Computed values

PBEsol ΔSCF on r²SCAN geometries gives a defect pair of carbon at the oxygen position and carbon at the oxygen position in monoclinic HfO2 [P2_1/c] (charge +2, on the O site with 3 Hf at 2.04 to 2.14 Å, atom: C with 1 C at 1.25 Å and 3 Hf at 2.34 to 2.76 Å, part of the defect) (remark: such values missed their lab check) a C 1s core-level binding energy shift relative to interstitial C in charge state +4 of -7.37 eV. PBEsol ΔSCF on r²SCAN+rVV10 geometries predicts that a C atom (bonded to 3 H and Al; C-Al 2.00 Å; one of 2 alike) of intact adsorbed AlMe3 on amorphous InGaZnO4 with a surface OH density of 6.9 nm⁻² (surface concentration Γ = 0.86 nm⁻²) (remark: not checked against measurements; one small patch, and a learned potential made the glass; the surface is metastable, as it has a lower form; at best metastable, as a reacted form is lower) has a chemical shift of the carbon 1s binding energy relative to carbon bound to 3 H and Al in vapour-phase trimethylaluminium of -1.65 eV. r²SCAN ΔSCF on r²SCAN+rVV10 geometries gives a C atom (bonded to 3 H and Ga, and to Al of the surface) of intact adsorbed GaMe3 on clean α-Al2O3(0001) (surface concentration Γ = 0.73 nm⁻²) (remark: not checked against measurements; at best metastable, as a reacted form is lower) a C 1s XPS chemical shift vs. gas-phase Ga(CH3)3 (C bonded to 3 H and Ga) of 0.03 eV, an initial-state part of the C 1s shift (relative to C bonded to 3 H and Ga in gaseous GaMe3) of 0.99 eV and a final-state (screening) part of the C 1s shift (relative to C bonded to 3 H and Ga in gaseous GaMe3) of -0.96 eV. HSE06 ΔSCF on r²SCAN+rVV10 geometries predicts that a C atom (in C4H12NSi; bonded to N and 3 C) of the adsorbed product of the step O-H* + SiH2(NHtBu)2 → O-SiH2(NHtBu)* + tBuNH2 on amorphous SiO2 with a surface OH density of 4.1 nm⁻² (surface concentration Γ = 0.69 nm⁻²) (remark: not checked against measurements; one small patch, and a learned potential made the glass; the surface is metastable, as it has a lower form; the product may have lower forms) has a core-level C 1s binding-energy shift (relative to C bonded to N and 3 C in gaseous SiH2(NHtBu)2) of 0.21 eV.